[DFT-PBEsol] niobium trialuminide in I4/mmm, tetragonal, D0₂₂, equal triaxial tension (remark: not checked against measurements): ideal hydrostatic tensile strength (first peak of the true stress) = 22.8 GPa, engineering mean linear strain at the peak stress = 16 %